First-principles data

Calculations on Mg5MnO6 in C2/m with hybrid DFT (HSE06) yield a largest unsigned sphere-projected magnetic moment among manganese sites of 4.23 μ_B.